DFT results

tetragonal ZnCoMg4 (I4/mcm, no. 140) by DFT (r2SCAN) → mean net atomic charge of Mg from Bader analysis 1.31 e, mean net atomic charge of Co from Bader analysis -3.21 e, mean net atomic charge of Zn from Bader analysis -2.02 e
triclinic C15H17AgN2O2S (P-1, no. 2) by r2SCAN+rVV10 → mean net atomic charge of Ag from Bader analysis 0.57 e, mean net atomic charge of C from Bader analysis 0.07 e, mean net atomic charge of O from Bader analysis -1.40 e, mean net atomic charge of N from Bader analysis -1.40 e, mean net atomic charge of H from Bader analysis 0.05 e, mean net atomic charge of S from Bader analysis 3.17 e